compound; system; theory; remark; IP − IP_bare (each from the bulk valence band edge and averaged over both faces) [eV]
isolated slab with 8 metal-atom layers built from bulk ferroelectric Pca21 Hf₀.₅Zr₀.₅O₂ in the (011) orientation; polar axis: c, ordering: alternate Hf/Zr planes, surface substitution: O → NH, count on each face: 1 per 37 Å² cell; r2SCAN+rVV10; "not checked against measurements; the bare film is only metastable; it may have no barrier to the lower form; sensitive to the arrangement of H; only metastable"; -0.10